Calculated properties

Task: estimate the r2SCAN+rVV10 result for monoclinic Au2NaRb3As2 (space group Pm).
Answer: average Rb Bader charge 0.73 e, average Na Bader charge 0.82 e, average Au Bader charge -0.55 e and average As Bader charge -0.96 e

Task: estimate the r2SCAN result for Y2TaMnSi2 (space group P-4m2).
Answer: occupation n_4d per Y atom 2.1, yttrium 4d band centre (filled states only, Fermi level at zero) -1.97 eV, occupation n_5d per Ta atom 4.1, tantalum 5d band centre (filled states only, Fermi level at zero) -2.19 eV, occupation n_3d per Mn atom 5.7 and manganese 3d band centre (filled states only, Fermi level at zero) -2.46 eV

Q: What does r2SCAN give for tetragonal Mo4V5Nb (space group P4/mmm)?
A: The reflectance (λ = 450 nm) is 56 %, the reflectance (λ = 550 nm) is 61 %, the reflectance (λ = 633 nm) is 60 % and the reflectance (λ = 650 nm) is 60 %.

Task: estimate the HSE06 result for monoclinic UPbK2Cl8 (space group P2/m).
Answer: calculated smallest direct band-gap energy Eg,dir 2.85 eV

Q: What does r2SCAN give for monoclinic Ti2MnLi2S6 (space group C2/m)?
A: The electric field gradient Vzz at Li is 0.017 ×10²¹ V/m², the asymmetry parameter of the electric field gradient at Li is 0.26, the magnitude of e²qQ/h at the Li site is 0.017 MHz, the highest pure quadrupole resonance frequency of lithium is 0.009 MHz, the electric field gradient Vzz at Mn is 1.46 ×10²¹ V/m² and the asymmetry parameter of the electric field gradient at Mn is 0.90.

Task: estimate the r2SCAN result for monoclinic SnNi3Se2S2 (space group C2).
Answer: mean Bader basin volume V_Bader of Ni 13.6 Å³, mean Bader basin volume V_Bader of Sn 20.5 Å³, mean Bader basin volume V_Bader of Se 25.6 Å³ and mean Bader basin volume V_Bader of S 22.4 Å³

Q: What does r2SCAN+rVV10 give for triclinic C11H12O5S (space group P-1)?
A: The average C Bader charge is 0.19 e, the average H Bader charge is 0.14 e, the average O Bader charge is -1.29 e and the average S Bader charge is 2.63 e.

Q: What does r2SCAN give for orthorhombic MoRb3H7 (space group Fmm2)?
A: The closest Mo–H contact distance is 1.77 Å and the closest Rb–H contact distance is 2.74 Å.

Task: estimate the r2SCAN result for the 119Sn Mössbauer spectrum of orthorhombic SnAl2Pt2RhY3 (space group Amm2).
Answer: Sn isomer shift relative to CaSnO3 or SnO2 1.72 mm/s, electric quadrupole splitting at the tin nucleus 0.44 mm/s, electric field gradient Vzz at Sn -5.13 ×10²¹ V/m² and asymmetry parameter of the electric field gradient at Sn 0.52

Q: What does r2SCAN give for Al4GeS7 (space group Pmn21)?
A: The volume is 23.9 Å³/atom.

Task: estimate the r2SCAN result for cubic InVNb6 (space group Pm-3).
Answer: volume 18.0 Å³/atom

In the lab, CoSb3 (Im-3) shows an electronic permittivity of 25 (skutterudite, approximate value).
Q: What does r2SCAN shifted to the HSE06 gap give for CoSb3 skutterudite?
A: The static refractive index n(0) is 4.81, the optical dielectric constant is 23.1, the refractive index at a wavelength of 589 nm is 5.72, the optical absorption edge at 1 μm⁻¹ (direct transitions only) is 0.97 eV, the calculated absorption edge offset above Eg is 0.23 eV and the optical absorption edge at 10 μm⁻¹ (direct transitions only) is 1.62 eV.